Simulation summary

ordered Ga0.5Al0.5As [Cm], neutral missing arsenic atom (site 2 of 6), relative to the pure elements, supercell of 36 atoms / vdW-DF-cx (remark: doubtful: it includes the strain energy of another functional's geometry) / defect formation energy 3.46 eV